DFT results

When Mo2S2SeTe (Cm, monoclinic) is calculated with GLLB-SC, the hole effective mass m_h* harmonically averaged over directions is 0.825 m_e. When Cs2Te3 (Cmc21, orthorhombic) is calculated with revTPSS, the hole effective mass m_h* harmonically averaged over directions is 1.135 m_e. When NaBiSeTe (R3m, rhombohedral) is calculated with DFT (PBE) (remark: doubtful), the hole effective mass m_h* harmonically averaged over directions is 0.578 m_e. When an isolated sheet of Sn3Ge5S3Se5 (Pm, monoclinic) (1-layer) is calculated with DFT-LDA, the hole effective mass m_h* harmonically averaged over directions is 0.273 m_e. When Ta5NbO15 (P1, triclinic) is calculated with DFT (PBE), the hole effective mass m_h* harmonically averaged over directions is 2.153 m_e. When Be4Zn6Se3STe6 (Pm, monoclinic) is calculated with DFT (PBE), the hole effective mass m_h* harmonically averaged over directions is 0.279 m_e. We ran r2SCAN meta-GGA on K2Na3Cl5 (I4/mmm, tetragonal) and found that its hole effective mass m_h* harmonically averaged over directions is 2.356 m_e, its shear modulus (VRH average) is 12.77 GPa, its Young's modulus (Voigt–Reuss–Hill average) is 32.15 GPa, its elastic constant C11 is 37.20 GPa and its elastic constant C12 is 20.22 GPa. We ran DFT (PBEsol) on SnSiGeN4 (Pm, monoclinic) (remark: doubtful: two programs disagree under PBEsol) and found that its hole effective mass m_h* harmonically averaged over directions is 3.565 m_e. When CuGaSSe (Cc, monoclinic) is calculated with DFT (PBE), the hole effective mass m_h* harmonically averaged over directions is 0.252 m_e. When Cd2Ti3O8 (R-3m, rhombohedral) is calculated with DFT (PBEsol), the hole effective mass m_h* harmonically averaged over directions is 1.902 m_e. We ran r2SCAN meta-GGA on TiGeSi2O8 (C2, monoclinic) and found that its hole effective mass m_h* harmonically averaged over directions is 2.582 m_e and its max. Γ phonon freq. (computed cell) is 1120 cm^-1. When Sc3Al2N5 (Immm, orthorhombic) is calculated with DFT (PBE), the hole effective mass m_h* harmonically averaged over directions is 0.403 m_e, the shear modulus (VRH average) is 153.2 GPa and the Young's modulus (Voigt–Reuss–Hill average) is 369.1 GPa. We ran DFT (PBEsol) on Sc2TaNbO8 (P2) (remark: doubtful) and found that its hole effective mass m_h* harmonically averaged over directions is 2.748 m_e. We ran WC on Mg8Si3Ge (Pm-3m, cubic) (remark: doubtful: the gap is so narrow that the bands may be inverted) and found that its hole effective mass m_h* harmonically averaged over directions is 0.210 m_e. When Hf2SiGeO8 (Cm, monoclinic) is calculated with r2SCAN meta-GGA (remark: doubtful), the hole effective mass m_h* harmonically averaged over directions is 2.646 m_e. We ran DFT (PBEsol) on Sc2AlInO6 (Cm, monoclinic) and found that its hole effective mass m_h* harmonically averaged over directions is 2.157 m_e. We ran GLLB-SC on an isolated sheet of WSeTe (P-3m1, trigonal) (2-layer) and found that its hole effective mass m_h* harmonically averaged over directions is 0.518 m_e. When Bi2Sb2S3TeSe2 (Cm, monoclinic) is calculated with PBE+D3(BJ), the hole effective mass m_h* harmonically averaged over directions is 0.288 m_e and the energy relative to the composition-weighted average of Bi2Sb2S3Te3 and Bi2Sb2S3Se3 in their Cm forms is 5.885 meV/atom. When NaLiCa2H2Si2O8 (P1, triclinic) is calculated with DFT (PBEsol), the hole effective mass m_h* harmonically averaged over directions is 2.027 m_e and the energy relative to the composition-weighted average of NaCaHSiO4 and LiCaHSiO4 in their P21 forms is 3.092 meV/atom. We ran r2SCAN meta-GGA on Rb12IClBr10 (C2/m, monoclinic) (remark: doubtful) and found that its hole effective mass m_h* harmonically averaged over directions is 1.325 m_e. When Be4Zn6SeS3Te6 (Pm, monoclinic) is calculated with revPBE, the hole effective mass m_h* harmonically averaged over directions is 0.290 m_e. When an isolated sheet of arsenic(III) selenide (As2Se3) is calculated with DFT (PBEsol), the hole effective mass m_h* harmonically averaged over directions is 0.371 m_e. When Y3NbO7 (Cmcm, orthorhombic) is calculated with DFT (PBE), the hole effective mass m_h* harmonically averaged over directions is 2.053 m_e. When BaSrTiSnO6 (Pmmm, orthorhombic) is calculated with DFT-LDA, the hole effective mass m_h* harmonically averaged over directions is 1.054 m_e, the shear modulus (VRH average) is 107.7 GPa, the Young's modulus (Voigt–Reuss–Hill average) is 269.8 GPa, the VRH Poisson's ratio is 0.253, the speed of sound (longitudinal, polycrystalline) is 7.136 km s⁻¹ and the polycrystalline transverse sound velocity is 4.106 km s⁻¹.